formula, case, method, remark, transition level above valence band of monoclinic HfO2 (+2/0) [eV]
O vacancy in the near-interface region of crystalline monoclinic HfO₂(001) on amorphous SiO₂, "site with 1 Hf and 1 Si neighbors in amorphous SiO₂, 0.6 Å away from interface 2", DFT (r2SCAN), one site in one model; not converged with the cell's size; the same calculation in HSE06 missed its lab check, 2.81